{"formula": "α-quartz SiO2", "sg": "P3221", "case": "interstitial Si, charge +1, spin 1/2, about C1 symmetry, nucleus: O with 3 Si at 1.74 to 1.85 Å, 1.85 Å from the atom with the most spin", "xc": "HSE06", "remark": "the state is in doubt", "smallest-magnitude principal value of the ¹⁷O hyperfine tensor [MHz]": -29.9, "oxygen-17 hyperfine interaction tensor eigenvalue with the middle absolute value [MHz]": -31.1, "¹⁷O A-tensor eigenvalue of largest magnitude [MHz]": -43.9, "core-polarization contribution to the ¹⁷O isotropic hyperfine coupling constant [MHz]": 2.27}
{"formula": "monoclinic HfO2", "sg": "P21/c", "case": "Mo on Hf's site, charge +1, spin 1/2, about C1 symmetry, nucleus: O with 1 Mo at 2.05 Å and 3 Hf at 2.18 to 2.29 Å, 2.05 Å from the atom with the most spin", "xc": "HSE06", "smallest-magnitude principal value of the ¹⁷O hyperfine tensor [MHz]": 2.89, "oxygen-17 hyperfine interaction tensor eigenvalue with the middle absolute value [MHz]": 6.27, "¹⁷O A-tensor eigenvalue of largest magnitude [MHz]": -6.72, "core-polarization contribution to the ¹⁷O isotropic hyperfine coupling constant [MHz]": 0.54}